First-principles data

HISS gives an O vacancy near the interface of HfO2/SiO2 on Si(110) (2.5 Å into the amorphous SiO2 from interface 1, the upper (110) face of Si against SiO2, at a site bonded to 2 Si) (remark: one site in one model; one charge is only metastable; not converged with the cell's size; the same calculation in HSE06 missed its lab check) an E(+2/+1) − E_V, with E_V of Si of 1.58 eV, an E(+2/0) − E_V, with E_V of Si of -0.13 eV and an E(+1/0) − E_V, with E_V of Si of -1.84 eV.

TASK gives a Si dangling bond (backed by three Si, a centre of the Pb family) near the interface of SiO2 on (110)-oriented Si (structure model 2) (1.2 Å deep in Si, measured from interface 1) (remark: one site in one model; the same calculation in HSE06 failed its lab check) an E(0/-1) − E_V, with E_V of Si of 0.81 eV.

HISS predicts that the oxygen–nitrogen-vacancy complex in the vicinity of the Si(001)–Si3N4 interface (0.1 Å deep in Si, measured from interface 1) (remark: one site in one model; the same calculation in HSE06 missed its lab check) has an E(+1/0) − E_V, with E_V of Si of 0.72 eV.

TASK gives the fluorine–oxygen-vacancy complex in the vicinity of the Si(001)–Si4O5N2 interface (a-Si4O5N2 side of interface 1, d = 0.3 Å) (remark: one site in one model; the same calculation in HSE06 missed its lab check) an E(0/-1) − E_V, with E_V of Si of 0.72 eV.

HSE06 predicts that an O vacancy with added H near the interface of Al2O3 on Si(001) (0.2 Å into the amorphous Al2O3 from interface 1, the upper (001) face of Si against Al2O3) (remark: one site in one model; a metastable level; this method missed its lab check) has an E(+1/0) − E_V, with E_V of Si of 1.07 eV.

HSE06 gives H_i near the interfaces of the Hf0.5Zr0.5O2/SiO2/Si(001) stack (0.3 Å into the amorphous SiO2 from interface 4, the lower (001) face of Si against SiO2, bonded to 1 O at charge +1, bonded to 1 Si at charge -1) (remark: one site in one model; its depth differs with its charge; this method missed its lab check) an E(+1/-1) − E_V, with E_V of Si of 0.51 eV, a separation of the Si conduction-band bottom from the +1/-1 charge-state transition level, E_CBM − ε of 0.62 eV, a (+1/-1) charge transition level above the VBM of amorphous Hf0.5Zr0.5O2 of 3.80 eV, a trap level (+1/-1) below E_C of a-Hf0.5Zr0.5O2 of 1.51 eV, a (+1/-1) charge transition level above the VBM of amorphous SiO2 of 4.29 eV and a trap level (+1/-1) below E_C of a-SiO2 of 3.19 eV.

TASK predicts that a Si vacancy near the interface of HfO2 on Si(001) (4.6 Å into the Si from interface 1, the upper (001) face of Si against HfO2, at a site bonded to 4 Si) (remark: one site in one model; the defect moves or rebonds away from this site; not converged with the cell's size; the same calculation in HSE06 missed its lab check) has an E(0/-1) − E_V, with E_V of Si of 0.77 eV.

HISS predicts that a Si dangling bond (backed by two N and one O) near the interface of Si2N2O on Si(001) (3.5 Å into the amorphous Si2N2O from interface 1) (remark: one site in one model; one charge is only metastable; the same calculation in HSE06 missed its lab check) has an E(+1/0) − E_V, with E_V of Si of -0.35 eV and an E(0/-1) − E_V, with E_V of Si of 1.69 eV.